Simulation summary

At the WC level, cubic platinum digermanide (No. 225) (at the lattice parameters of PtSn₂) shows a mean density of states in a window of roughly ±0.2 eV centred on EF of 0.564 states/eV per atom and a mean Fermi speed of 6.956 10⁵ m/s.

According to r2SCAN, tetragonal Rh₂LaB₂N (No. 139) has a theoretical bandgap of 0.00 eV.